formula  space group  method  result
barium calcium molybdenum nitride BaCa2MoN4  Pbca  DFT-r2SCAN  magnitude of CQ(Mo) 1.50 MHz; highest pure quadrupole resonance frequency of molybdenum 0.438 MHz
Cr2OCl2  Fddd  r2SCAN+U  magnitude of CQ(O) 0.615 MHz; highest pure quadrupole resonance frequency of oxygen 0.163 MHz; Cl-site Vzz -8.67 ×10²¹ V/m²; asymmetry parameter of the electric field gradient at Cl 0.21; magnitude of CQ(Cl) 17.1 MHz; highest pure quadrupole resonance frequency of chlorine 8.63 MHz